According to AM05, Ba2Ag2Zn4GaPb (C2) (remark: doubtful: it includes the strain energy of another functional's geometry) has a ΔH_mix relative to BaAgZn2Ga (Imm2) and BaAgZn2Pb (Imm2) of -15.75 meV per atom.